Computed values

HSE06 hybrid DFT gives orthorhombic Ba4Mn2O7 (Cmce) a calculated minimum direct band gap of 3.20 eV.
HSE06 hybrid DFT gives orthorhombic CsZnPuSe3 (Cmcm) a calculated minimum direct band gap of 2.26 eV.
HSE06 hybrid DFT predicts that orthorhombic SrLa2Se4 (Pnma) has a calculated minimum direct band gap of 2.22 eV and a calculated SOC-corrected band gap of 2.15 eV.
r2SCAN+rVV10 predicts that RbLiSrI4 (P21/m) has a calculated minimum direct band gap of 4.15 eV and a calculated SOC-corrected band gap of 3.86 eV.
GW (G₀W₀@r2SCAN) gives cubic PtIn6Ge2O9 (Fm-3m) a calculated minimum direct band gap of 2.93 eV, a renormalisation factor Z at the valence-band maximum of 0.79, a Z_CBM of 0.79, a calculated SOC-corrected band gap of 2.78 eV and a calculated lowest direct energy gap with spin–orbit effects of 2.85 eV.
r2SCAN+rVV10 predicts that monoclinic LiScI4 (C2/m) has a calculated minimum direct band gap of 1.84 eV and a calculated SOC-corrected band gap of 1.51 eV.
HSE06 hybrid DFT predicts that NaCeO(AsO4) (C2/c) has a calculated minimum direct band gap of 4.05 eV, a calculated SOC-corrected band gap of 3.94 eV and a calculated lowest direct energy gap with spin–orbit effects of 3.94 eV.
HSE06 hybrid DFT predicts that rhombohedral LiPaNS (R-3m) has a calculated minimum direct band gap of 0.71 eV.
HSE06 hybrid DFT gives YCuS2 (P-421m) a calculated minimum direct band gap of 2.31 eV and a calculated SOC-corrected band gap of 2.30 eV.
HSE06 hybrid DFT predicts that trigonal KTlUBr6 (P-31c) has a calculated minimum direct band gap of 2.98 eV.
r2SCAN meta-GGA predicts that rhombohedral Ce2H4S (R-3m) has a calculated minimum direct band gap of 0.54 eV.
HSE06 hybrid DFT gives Li5PaS5 (C2/m) a calculated minimum direct band gap of 3.03 eV, a calculated SOC-corrected band gap of 2.82 eV and a calculated lowest direct energy gap with spin–orbit effects of 2.83 eV.
HSE06 hybrid DFT gives monoclinic C11H12N2O2 (P21) a calculated minimum direct band gap of 4.62 eV and a calculated SOC-corrected band gap of 4.61 eV.
HSE06 hybrid DFT predicts that monoclinic Tl4ThTe4 (C2/m) has a calculated minimum direct band gap of 1.63 eV, a calculated SOC-corrected band gap of 1.25 eV and a calculated lowest direct energy gap with spin–orbit effects of 1.27 eV.
HSE06 hybrid DFT gives monoclinic Al(NO3)3·6H2O (C2/c) a calculated minimum direct band gap of 5.70 eV and a calculated SOC-corrected band gap of 5.70 eV.
HSE06 hybrid DFT predicts that Er2CdS4 spinel (remark: 4f levels left out) has a calculated minimum direct band gap of 2.10 eV. When it is measured, the optical gap is 1.8 eV (spinel, approximate, optical absorption).
HSE06 hybrid DFT gives InF3 (Cmcm) a calculated minimum direct band gap of 6.47 eV and a calculated SOC-corrected band gap of 6.46 eV. In experiments on InF3 (R-3c), the band gap is 8.2 eV.
GW (G₀W₀@r2SCAN) predicts that rhombohedral As2Te2Se (R-3m) has a calculated minimum direct band gap of 0.82 eV, a renormalisation factor Z at the valence-band maximum of 0.76, a Z_CBM of 0.77, a calculated SOC-corrected band gap of 0.53 eV and a calculated lowest direct energy gap with spin–orbit effects of 0.60 eV. As measured, As2Te2Se (amorphous) has an optical gap of 0.83 eV (298 K, glass; edge at 15% transmission, 0.178 cm thick (absorption about 8 cm-1), optical transmission).
r2SCAN meta-GGA gives triclinic Bi2CuVO7 (P-1) a calculated minimum direct band gap of 0.43 eV and a calculated SOC-corrected band gap of 0.10 eV.
r2SCAN+rVV10 predicts that monoclinic C6H6NO6P (P21) has a calculated minimum direct band gap of 2.90 eV.
HSE06 hybrid DFT gives Ga2TiO5 (Cmcm) a calculated minimum direct band gap of 4.72 eV and a calculated SOC-corrected band gap of 4.63 eV.
HSE06 hybrid DFT gives orthorhombic K3AsSe4 (Pnma) a calculated minimum direct band gap of 2.23 eV and a calculated SOC-corrected band gap of 2.22 eV.
HSE06 hybrid DFT gives rhombohedral NH4PbCl3 (R3) a calculated minimum direct band gap of 3.75 eV, a calculated SOC-corrected band gap of 2.44 eV and a calculated lowest direct energy gap with spin–orbit effects of 2.60 eV.
HSE06 hybrid DFT gives triclinic K2LiNp3S8 (P1) a calculated minimum direct band gap of 1.61 eV.
GW (G₀W₀@r2SCAN) predicts that monoclinic SiAsS3 (C2/m) has a calculated minimum direct band gap of 2.68 eV, a renormalisation factor Z at the valence-band maximum of 0.76, a Z_CBM of 0.78, a calculated SOC-corrected band gap of 2.60 eV and a calculated lowest direct energy gap with spin–orbit effects of 2.65 eV.
HSE06 hybrid DFT gives cubic FrCl (Pm-3m) a calculated minimum direct band gap of 5.94 eV, a calculated SOC-corrected band gap of 5.74 eV and a calculated lowest direct energy gap with spin–orbit effects of 5.74 eV.
HSE06 hybrid DFT predicts that cubic KRaLaWO6 (F-43m) has a calculated minimum direct band gap of 3.95 eV, a calculated SOC-corrected band gap of 3.91 eV and a calculated lowest direct energy gap with spin–orbit effects of 3.94 eV.
HSE06 hybrid DFT predicts that monoclinic ordered Rb0.5K1.5InCl3 (C2/m) has a calculated minimum direct band gap of 4.24 eV and a calculated SOC-corrected band gap of 4.19 eV.
HSE06 hybrid DFT predicts that Tl2MgCdBr6 (R-3) has a calculated minimum direct band gap of 3.63 eV, a calculated SOC-corrected band gap of 3.22 eV and a calculated lowest direct energy gap with spin–orbit effects of 3.54 eV.
HSE06 hybrid DFT predicts that monoclinic SrBiFeO4 (P21/m) has a calculated minimum direct band gap of 3.82 eV and a calculated SOC-corrected band gap of 3.59 eV.
HSE06 hybrid DFT gives monoclinic C13H10I2N2O (C2/c) a calculated minimum direct band gap of 4.18 eV, a calculated SOC-corrected band gap of 4.15 eV and a calculated lowest direct energy gap with spin–orbit effects of 4.15 eV.
r2SCAN meta-GGA predicts that monoclinic K2ScCrS4 (P2/m) has a calculated minimum direct band gap of 1.98 eV.